{"formula": "Ag2AlMgSc4", "sg": "R-3m, rhombohedral", "case": "+1.5% [11-20] uniaxial strain", "xc": "PET-OMat-S (machine-learned potential)", "energy relative to the unstrained cell [meV/atom]": 1.058, "uniaxial stress, positive in tension [GPa]": 1.116}